{"compound": "TlGe2Te3", "space_group": "P-31m", "method": "r2SCAN+rVV10", "bulk modulus B0 [GPa]": 31}